Computed values

Sc3HfNb2P6 [C2/m, #12] was studied in r2SCAN, where its average distance from the Nb site to its 6 nearest neighbors equals 2.574 Å.